Simulation summary

We ran HSE06 on N on O's site in α-Al2O3 (space group R-3c) (charge +2, spin 1/2, about C1 symmetry, nucleus: Al with 5 O at 1.85 to 1.99 Å and 1 N at 1.96 Å, 1.96 Å from the atom with the most spin) (remark: the isotropic part lacks core polarization) and found that its smallest-magnitude principal value of the ²⁷Al hyperfine tensor is -18.9 MHz, its intermediate-magnitude principal value of the ²⁷Al hyperfine tensor is -20.4 MHz and its largest-magnitude principal value of the ²⁷Al hyperfine tensor is -20.6 MHz.

We ran HSE06 on the vacancy-O pair (V_Al–O_N) in w-AlN (charge +1, spin 3/2, about Cs symmetry, nucleus: Al with 4 N at 1.87 to 1.88 Å, 1.88 Å from the atom with the most spin, mean of 2 alike, the lower in isotropic coupling's size of 2 such) (remark: a state with opposed spins is lower; the ground state is unsure; the isotropic part lacks core polarization) and found that its smallest-magnitude principal value of the ²⁷Al hyperfine tensor is -8.64 MHz, its intermediate-magnitude principal value of the ²⁷Al hyperfine tensor is -9.71 MHz and its largest-magnitude principal value of the ²⁷Al hyperfine tensor is -9.82 MHz.